## OsAl (Pm$\bar{3}$m), unsupported 0.43-nm-thick nanosheet with (111) faces, made, 5 atomic layers, both faces Al-terminated
RPBE on rescaled r²SCAN geometries results
remark: not checked against measurements
E − E$_{bulk}$ per atom (0 K, μ of excess atoms set to that of metallic Al): 0.763 eV/atom
surface energy per nominal area at 0 K (excess atoms referenced to Al metal): 1.92 J/m2

## zinc(II) oxide, substitutional Ag impurity at the Zn site neighboring a substitutional Li impurity at the Zn site (Ag$_{\mathrm{Zn}}$–Li$_{\mathrm{Zn}}$), charge -1, spin 1/2, about Cs symmetry, nucleus: O with 1 Li at 1.92 Å and 3 Zn at 1.93 Å, 4.6 Å from the atom with the most spin
hybrid DFT (HSE06) results
isotropic ¹⁷O hyperfine constant A$_{iso}$: -1.55 MHz
A$_{dip}$(¹⁷O) (A∥ = A$_{iso}$ + 2A_dip): -1.43 MHz
nuclear quadrupole coupling constant of ¹⁷O: 3.09 MHz
asymmetry parameter of the electric-field-gradient (EFG) tensor: 0.05
spin density integrated over the atom's Voronoi cell: 0.007 electrons
p-projected spin magnetization within the atom's PAW sphere: 0.007 electrons

## amorphous SiO2 with 4.1 F per nm², ligand transfer F* + Al(C2H5)3 → C2H5* + AlF(C2H5)2, which hands C2H5 to a top Si atom (originally bonded to 3 O and 1 F), 1.45 nm² cell
RPBE//r²SCAN+rVV10 results
remark: not checked against measurements; one patch of a glass that a learned potential made; the surface is metastable, as it has a lower form
ΔE$_{ads}$ before reaction (negative if bound): 0.65 eV
ΔE$_{rxn}$ (separated reactants → separated products): -0.75 eV
E(adsorbed products) − E(separated reactants): 0.06 eV
energy to desorb the gaseous product: -0.81 eV

## amorphous In-Zn-O with In:Zn = 2:1, O atom (bonded to 3 In and 1 Zn; to 2 In and 2 Zn without the defect; 2.80 Å from the defect) at an O vacancy holding one H (charge -1; as H on metal; the missing O was bonded to 2 In and 2 Zn; nearest metals Zn at 1.8 Å, In at 1.8 Å, Zn at 2.3 Å, In at 2.3 Å and Zn at 3.3 Å)
LAK on r²SCAN geometries results
remark: such values missed their lab check; a learned potential made the glass; the structure isn't a minimum in HSE06; it may ionize in a larger cell; metals trap two of the electrons, and in HSE06 such forms are almost never as stable as charge +1
¹⁷O NMR quadrupolar coupling parameter C_Q: 3.03 MHz